Simulation summary

Li₂Sc₆Sb₃Se₆ (#162), (0001) slab by DFT-PBEsol -> surface energy 0.2 J/m2